W(110)/a-SiO₂/W(110) (+1.8 O/nm²), O atom (bonded to 1 Si at 1.64 Å and 2 W at 2.07 to 2.20 Å; 2.5 Å from the defect's centre; 1.6 Å into the amorphous SiO2 from the electrode's outer plane) at a W vacancy (in the electrode's outer plane) in a stack by LAK ΔSCF on r2SCAN geometries (remark: atoms' shifts narrowly missed their lab check; one small model of the interface; the stack has a lower, rebuilt form) -> O 1s chemical shift relative to the same atom in the absence of the defect -0.40 eV
4H-SiC slab with SiO₂-covered polar surfaces, O atom (bonded to 2 Si at 1.60 to 1.70 Å with an angle of 155°; 3.1 Å from the defect's centre; 1.0 Å into the amorphous SiO2 from the interface at the Si face (0001) of 4H-SiC) at an O vacancy with added F (charge -1; 0.8 Å into the amorphous SiO2 from the interface at the Si face (0001) of 4H-SiC) in a stack by r2SCAN ΔSCF on HSE06 geometries (remark: atoms' shifts narrowly missed their lab check; one small model of the interface; the passivant doesn't stay bonded at the defect) -> O 1s chemical shift relative to the same atom in the absence of the defect -1.22 eV
SiO₂/Si(110) interface, O atom (bonded to 2 Si at 1.61 to 1.65 Å with an angle of 152°; 3.4 Å from the defect's centre; 0.4 Å into the amorphous SiO2 from the interface) at interstitial O (charge 0; 0.7 Å into the Si from the interface) in a stack by HSE06 ΔSCF (remark: atoms' shifts narrowly missed their lab check; one small model of the interface) -> O 1s chemical shift relative to the same atom in the absence of the defect -0.07 eV
hexagonal La2O3 in P-3m1, Bi on La's site, charge 0, atom: O with 1 Bi at 2.20 Å and 3 La at 2.41 Å, 2.2 Å from the defect by PBEsol ΔSCF on r2SCAN geometries (remark: such values missed their lab check) -> O 1s XPS chemical shift vs. the equivalent site in the defect-free crystal 0.29 eV, O 1s core-level shift with respect to the site-averaged pristine bulk value 0.42 eV
amorphous HfO2 on amorphous InGa3Zn2O8, O atom (bonded to 1 H at 1.00 Å, 1 Ga at 1.87 Å and 1 In at 2.13 Å; bonded to the added H; 2.5 Å into the amorphous InGa3Zn2O8 from the interface) at a Ga vacancy with added H (charge -2; 3.0 Å into the amorphous InGa3Zn2O8 from the interface) in a stack by r2SCAN ΔSCF on HSE06 geometries (remark: atoms' shifts narrowly missed their lab check; one small model of the interface; includes a wider rearrangement of the stack; an unsure alignment) -> O 1s CLS vs. mean BE inside defect-free a-InGa₃Zn₂O₈ 0.79 eV
bixbyite In₂O₃, magnesium–tin defect pair (Mg_{In}–Sn_{In}), charge 0, on the In site with 6 O at 2.13 to 2.23 Å and the In site with 6 O at 2.18 Å, atom: O with 1 Sn at 2.07 Å, 2 In at 2.15 to 2.23 Å and 1 Mg at 2.30 Å, 2.1 Å from the defect by r2SCAN ΔSCF (remark: such values missed their lab check) -> O 1s core-electron binding energy shift (ΔCEBE) relative to the pristine lattice 0.04 eV, initial-state term of ΔEB(O 1s) (defective minus perfect crystal) -0.09 eV, final-state contribution to the O 1s core-level shift relative to the perfect crystal 0.13 eV
hydroxylated β-Ga2O3(010), with 5.8 terminal OH and 5.8 bridging OH per nm², O atom (in C4H10GaO3; bonded to 2 O; accepting an H bond from O) of the adsorbed product of the step O-GaEt2* + O3 → O-GaEt(CH2CH2-OOOH)* (earlier: GaEt3 binds at O-H and loses Et as C2H6), coverage 0.73 per nm² by r2SCAN ΔSCF on r2SCAN+rVV10 geometries (remark: not checked against measurements; the product may have lower forms; less sure, as electrons probably drifted into a level that the hole pulls down) -> ΔBE O 1s (ref. O bonded to 2 O in gas-phase O₃) -7.29 eV, screening contribution to the O 1s CLS vs. O bonded to 2 O in gas-phase O₃ -2.65 eV
a-HfO₂/a-InGaZnO₄ stack, O atom (bonded to 1 H at 0.96 Å, 1 Zn at 2.15 Å and 2 In at 2.24 to 2.35 Å; bonded to the added H; 4.9 Å into the amorphous InGaZnO4 from the interface) at a Ga vacancy with added 2 H (charge -1; 4.0 Å into the amorphous InGaZnO4 from the interface) in a stack by HSE06 ΔSCF (remark: atoms' shifts narrowly missed their lab check; one small model of the interface; includes a wider rearrangement of the stack; the passivant doesn't stay bonded at the defect) -> O 1s chemical shift relative to the same atom in the absence of the defect 2.30 eV
orthorhombic-phase (100) Hf₀.₅Zr₀.₅O₂ on top of a-SiO₂, O atom (bonded to 1 H at 0.98 Å, 1 Si at 1.67 Å and 1 Hf at 2.35 Å; bonded to the added H; 0.5 Å into the amorphous SiO2 from the interface) at an O vacancy with added 2 H (charge +4; 0.7 Å into the amorphous SiO2 from the interface) in a stack by r2SCAN ΔSCF on HSE06 geometries (remark: atoms' shifts narrowly missed their lab check; one small model of the interface; the alloy is an ordered stand-in; the passivant doesn't stay bonded at the defect; includes this model's interface dipole) -> O 1s binding-energy shift relative to the defect-free orthorhombic Hf₀.₅Zr₀.₅O₂ mean line 3.70 eV
a-Al₂O₃/a-SiO₂ stack, O atom (bonded to 1 Si at 1.61 Å and 1 Al at 1.75 Å with an angle of 118°; 2.4 Å from the defect's centre; 0.4 Å into the amorphous SiO2 from the interface) at an O vacancy with added H (charge -1; 1.4 Å into the amorphous Al2O3 from the interface) in a stack by HSE06 ΔSCF (remark: atoms' shifts narrowly missed their lab check; one small model of the interface; includes a wider rearrangement of the stack; includes this model's interface dipole) -> O 1s CLS vs. mean BE inside defect-free a-Al₂O₃ -0.21 eV
clean p(2×2)-reconstructed Si₀.₅Ge₀.₅(100) surface with asymmetric dimers, O atom (bonded to 2 Si and Ge of the surface) of reacted O2 (split into O (on Si) and O (on Ge and Si)), at a coverage of 0.82/nm² by HSE06 ΔSCF on r2SCAN+rVV10 geometries (remark: not checked against measurements; one random arrangement of the alloy; other products may be lower) -> XPS chemical shift of O 1s vs. O bonded to 2 H in H₂O(g) -3.42 eV
amorphous In-Ga oxide (In:Ga = 1:2), O atom (of a hydroxyl; neighbours Ga at 1.90 Å (which has 4 O), Ga at 1.95 Å (5 O); H at 1.002 Å; 1.0 Å from the defect) at interstitial H (charge +1; as a hydroxyl; nearest metals Ga at 2.2 Å, Ga at 2.4 Å, Ga at 2.5 Å, In at 2.9 Å and Ga at 3.3 Å) by HSE06 ΔSCF on r2SCAN geometries (remark: a learned potential made the glass; without the cell's charged background, about 0.2 eV higher per unit of positive charge) -> ΔEB(O 1s) with respect to the pristine-film O average 1.48 eV
Al₂O₃ on a 4H-SiC(0001) substrate, O atom (bonded to 3 Al at 1.78 to 1.85 Å; 3.2 Å from the defect's centre; 2.7 Å into the amorphous Al2O3 from the interface at the Si face (0001) of 4H-SiC) at an O vacancy (charge +2; 2.9 Å into the amorphous Al2O3 from the interface at the Si face (0001) of 4H-SiC) in a stack by HSE06 ΔSCF (remark: atoms' shifts narrowly missed their lab check; one small model of the interface; includes a wider rearrangement of the stack; atoms move off their sites) -> O 1s CLS vs. mean BE inside defect-free a-Al₂O₃ -0.24 eV
amorphous HfO2 with 6.7 OH per nm², O atom (bonded to C and Ti, and to Hf of the surface; one of 3 alike) of intact adsorbed Ti(OMe)4, coverage 0.84 per nm² by HSE06 ΔSCF on r2SCAN+rVV10 geometries (remark: not checked against measurements; one small patch, and a learned potential made the glass; a bond of the surface opens) -> core-level O 1s binding-energy shift (relative to O bonded to C and Ti in gaseous Ti(OMe)4) -0.86 eV
amorphous Ga-Zn-O with Ga:Zn = 1:1, O atom (neighbours Ga at 1.84 Å (which has 4 O), Ga at 1.86 Å (4 O), Zn at 1.95 Å (4 O)), quenched, defect-free, sample ID 6 by LAK ΔSCF on r2SCAN geometries (remark: not checked against measurements; a learned potential made the glass) -> ΔEB(O 1s) with respect to the pristine-film O average 0.42 eV
HfSiO4 in I41/amd, La on Hf's site next to P on Si's site, charge 0, atom: O with 1 P at 1.55 Å and 2 Hf at 2.20 to 2.30 Å, 1.5 Å from the defect by r2SCAN ΔSCF (remark: such values missed their lab check) -> O 1s core-electron binding energy shift (ΔCEBE) relative to the pristine lattice 1.09 eV, initial-state term of ΔEB(O 1s) (defective minus perfect crystal) 0.91 eV, final-state contribution to the O 1s core-level shift relative to the perfect crystal 0.18 eV
amorphous In-Zn-O with In:Zn = 5:1, O atom (neighbours Zn at 1.95 Å (which has 4 O), In at 2.16 Å (5 O), In at 2.17 Å (6 O), In at 2.47 Å (5 O)), quenched, defect-free, sample ID 5 by HSE06 ΔSCF on r2SCAN geometries (remark: not checked against measurements; a learned potential made the glass) -> ΔEB(O 1s) with respect to the pristine-film O average 0.31 eV
TiN(001)/a-Al₂O₃/TiN(001) (+5.2 O/nm²), O atom (bonded to 4 Al at 1.84 to 2.18 Å; 2.9 Å from the defect's centre; 5.0 Å into the amorphous Al2O3 from the electrode's outer plane) at an O vacancy (2.1 Å into the amorphous Al2O3 from the electrode's outer plane) in a stack by PBEsol ΔSCF on r2SCAN geometries (remark: atoms' shifts narrowly missed their lab check; one small model of the interface; the stack has a lower, rebuilt form; the shift's zero is unsure by a few tenths of an eV) -> O 1s binding energy minus its average over sites 3 to 5.5 Å from the metal in amorphous Al₂O₃ without the defect 1.70 eV, O 1s binding-energy shift excluding final-state screening, referenced to the average 3 to 5.5 Å from the metal in amorphous Al₂O₃ without the defect 1.80 eV, final-state binding-energy shift ΔE_final of O 1s w.r.t. the site average in pristine a-Al₂O₃ at a distance of 3 to 5.5 Å from the metal -0.10 eV
amorphous In-Zn-O with In:Zn = 1:2, O atom (neighbours Zn at 1.94 Å (which has 4 O), In at 2.10 Å (5 O), Zn at 2.15 Å (4 O), Zn at 2.18 Å (5 O), Zn at 2.26 Å (5 O)), quenched, defect-free, sample ID 5 by r2SCAN ΔSCF (remark: not checked against measurements; a learned potential made the glass) -> ΔEB(O 1s) with respect to the pristine-film O average 0.08 eV
amorphous SiO2 with 4.1 Si-CH3 per nm², O atom (in a molecule with no bond to the surface; bonded to C and Hf) of intact adsorbed Hf(MeCp)2Me(OMe), coverage 0.69 per nm² by PBEsol ΔSCF on r2SCAN+rVV10 geometries (remark: its lab check passed, but had no case like this; one small patch, and a learned potential made the glass) -> binding energy offset of the oxygen 1s photoemission peak from the substrate's own peak -1.68 eV
In-Ga-Zn oxide (amorphous, 3:2:1 metal atomic ratio), O atom (neighbours Ga at 1.87 Å (which has 4 O), Zn at 1.95 Å (4 O), In at 2.07 Å (4 O); 3.2 Å from the defect) at an O vacancy (charge +2; the missing O was bonded to 1 In and 2 Ga; nearest metals In at 1.9 Å, Ga at 2.2 Å, Ga at 2.7 Å, Ga at 3.4 Å and Ga at 3.5 Å) by LAK ΔSCF on r2SCAN geometries (remark: not checked against measurements; a learned potential made the glass; includes a lasting rearrangement of the glass; without the cell's charged background, about 0.2 eV higher per unit of positive charge) -> ΔEB(O 1s) with respect to the pristine-film O average 0.55 eV
Al2O3 on Al0.25Ga0.75N(0001), added O atom (bonded to 3 Ga at 1.91 to 1.93 Å; 1.2 Å into the Al0.25Ga0.75N from the interface at the N face (000-1) of Al0.25Ga0.75N) at an N dangling bond (backed by three Ga) with O in place of the N (charge 0; 1.2 Å into the Al0.25Ga0.75N from the interface at the N face (000-1) of Al0.25Ga0.75N) in a stack by PBEsol ΔSCF on HSE06 geometries (remark: atoms' shifts narrowly missed their lab check; one small model of the interface; the glass has partly ordered; includes this model's interface dipole) -> O 1s CLS vs. mean BE inside defect-free a-Al₂O₃ -0.05 eV, O 1s binding energy shift due to initial-state effects, relative to the line averaged over the interior of the amorphous Al₂O₃ before the defect is introduced 0.96 eV, O 1s binding energy shift arising from final-state effects, relative to the average line inside the amorphous Al₂O₃ in the absence of the defect -1.01 eV
In-Ga-Zn oxide (amorphous, 10:1:1 metal atomic ratio), O atom (of a hydroxyl; neighbours In at 2.10 Å (which has 6 O), In at 2.26 Å (6 O), In at 2.32 Å (5 O); H at 0.975 Å; 0.98 Å from the defect) at two interstitial H from a split H2 (charge 0; as one H on metal and a hydroxyl; the metals nearest to either H are In at 1.9 Å, In at 2.0 Å, In at 2.5 Å, In at 2.6 Å and In at 2.7 Å) by HSE06 ΔSCF on r2SCAN geometries (remark: a learned potential made the glass) -> ΔEB(O 1s) with respect to the pristine-film O average 1.73 eV
HfZrO₄ in #7, lanthanum–vacancy defect pair (La_{Zr}–V_{O}), polar orthorhombic phase, Hf and Zr in alternate (001) planes, charge +1, on the O site with 2 Zr at 2.04 to 2.16 Å and 1 Hf at 2.13 Å, atom: O with 2 Hf at 2.10 to 2.22 Å, 1 Zr at 2.17 Å and 1 La at 2.45 Å, 2.4 Å from the defect by PBEsol ΔSCF on r2SCAN geometries (remark: such values missed their lab check) -> O 1s XPS chemical shift vs. the equivalent site in the defect-free crystal -0.25 eV, O 1s core-level shift with respect to the site-averaged pristine bulk value -0.02 eV